Computed values

Task: estimate the PBEsol, from the optical spectrum result for Ti5Sn3O (space group P63/mcm) (wavelength: 633, thickness: 10).
Answer: plasma energy of the free electrons 2.42 eV

Task: estimate the r2SCAN, from the optical spectrum result for CsCl-type ZrCo.
Answer: plasma energy of the free electrons 5.13 eV

Task: estimate the r2SCAN, from the optical spectrum result for Pd1 Sm1 Zn1 (space group P6̄2m).
Answer: plasma energy of the free electrons 3.75 eV

Q: What does PBEsol, from the optical spectrum give for Mo3 N4 Zr1 (space group Pm3̄m) (wavelength: 633, thickness: 10)?
A: The plasma energy of the free electrons is 7.07 eV.

Task: estimate the PBEsol, from the optical spectrum result for Ge4 Sc3 (space group Cmcm) (wavelength: 633, thickness: 10).
Answer: plasma energy of the free electrons 3.16 eV

Task: estimate the r2SCAN, from the optical spectrum result for La3Ni2Ga3 (space group C2/m).
Answer: plasma energy of the free electrons 2.30 eV

Q: What does r2SCAN, from the optical spectrum give for Fe4 Si7 Ta4 (space group I4/mmm)?
A: The plasma energy of the free electrons is 2.29 eV.

Task: estimate the r2SCAN, from the optical spectrum result for Al5 Cu2 Zr1 (space group I4/mmm).
Answer: plasma energy of the free electrons 5.17 eV

Task: estimate the r2SCAN, from the optical spectrum result for Ca1 Ge2 La1 (space group Amm2).
Answer: plasma energy of the free electrons 2.80 eV

Q: What does r2SCAN, from the optical spectrum give for Na2 Sn3 Zn1 (space group Cm)?
A: The plasma energy of the free electrons is 2.50 eV.

Task: estimate the r2SCAN, from the optical spectrum result for Nb6 Zn7 (space group R3̄m).
Answer: plasma energy of the free electrons 2.40 eV

Q: What does r2SCAN, from the optical spectrum give for Zr3Si2 (space group P4/mbm)?
A: The plasma energy of the free electrons is 3.65 eV.

Task: estimate the r2SCAN, from the optical spectrum result for N5 Zr6 (space group C2/m).
Answer: plasma energy of the free electrons 3.89 eV

Q: What does r2SCAN, from the optical spectrum give for B3 Ni7 (space group P6₃mc) (wavelength: 633, thickness: 10)?
A: The plasma energy of the free electrons is 3.07 eV.

Q: What does r2SCAN, from the optical spectrum give for As1 Sc5 Se5 (space group C2/m)?
A: The plasma energy of the free electrons is 3.46 eV.

Q: What does r2SCAN, from the optical spectrum give for Al1 B2 (space group P6/mmm)?
A: The plasma energy of the free electrons is 9.19 eV.

Q: What does r2SCAN, from the optical spectrum give for full-Heusler Pd₂HfIn?
A: The plasma energy of the free electrons is 4.59 eV.

Task: estimate the r2SCAN+rVV10, from the optical spectrum result for Rh2 Sb1 Sn1 (space group Pmc2₁).
Answer: plasma energy of the free electrons 3.50 eV

Q: What does r2SCAN, from the optical spectrum give for Sb1 Sc2 Se1 (space group Pmmn)?
A: The plasma energy of the free electrons is 3.29 eV.

Task: estimate the r2SCAN, from the optical spectrum result for NdCuAl3 (space group I4mm).
Answer: plasma energy of the free electrons 4.60 eV

Q: What does r2SCAN, from the optical spectrum give for Al1 B6 V2 (space group P6/mmm)?
A: The plasma energy of the free electrons is 4.43 eV.

Q: What does r2SCAN, from the optical spectrum give for Cu1 Ga3 Hf2 (space group Cm)?
A: The plasma energy of the free electrons is 3.71 eV.

Task: estimate the r2SCAN, from the optical spectrum result for N8 Ti7 Zr1 (space group Fm3̄m).
Answer: plasma energy of the free electrons 7.22 eV

Q: What does r2SCAN, from the optical spectrum give for Sr2Rh12As7 (space group P-6)?
A: The plasma energy of the free electrons is 1.84 eV.

Q: What does r2SCAN, from the optical spectrum give for Pb2 Y1 (space group Cmcm)?
A: The plasma energy of the free electrons is 5.28 eV.

Task: estimate the r2SCAN, from the optical spectrum result for Heusler Rh2MnSn (space group Fm-3m).
Answer: plasma energy of the free electrons 4.85 eV

Q: What does r2SCAN, from the optical spectrum give for Cu5 Si2 (space group Cmcm)?
A: The plasma energy of the free electrons is 7.63 eV.

Q: What does r2SCAN, from the optical spectrum give for Pd3S (space group Cmcm)?
A: The plasma energy of the free electrons is 2.81 eV.

Task: estimate the r2SCAN, from the optical spectrum result for NdGeSi (space group Imma).
Answer: plasma energy of the free electrons 5.10 eV

Task: estimate the r2SCAN, from the optical spectrum result for Bi8 Cu3 La4 (space group P4̄2m).
Answer: plasma energy of the free electrons 4.50 eV

Q: What does r2SCAN, from the optical spectrum give for Heusler-type Mn₃Si?
A: The plasma energy of the free electrons is 3.15 eV.

Q: What does r2SCAN, from the optical spectrum give for Hf3 N1 Zn3 (space group Fd3̄m)?
A: The plasma energy of the free electrons is 2.02 eV.